3C-SiC, B_C–V_C complex, in its lowest form at each charge by HSE06 (remark: not checked against measurements) → relaxation volume for q = +1, E_F at the VBM 4.0 Å3, relaxation volume in charge state +1 with the Fermi level at the conduction band minimum 3.6 Å3, lower bound over defect orientations of the formation energy change per unit tensile biaxial strain in the (001) plane, charge +1, Fermi level at VBM -93 meV/%, largest (most positive) strain derivative of the formation energy among defect orientations, (001) biaxial tension, charge state +1, Fermi level at the valence band maximum -43 meV/%, minimum ∂E_form/∂ε over orientations, uniaxial tension along [110] with lateral relaxation, charge state +1, Fermi level at E_v -57 meV/%, formation energy change per unit tensile strain under [110] uniaxial stress, highest value over orientations, q = +1, E_F at the valence band maximum -11 meV/%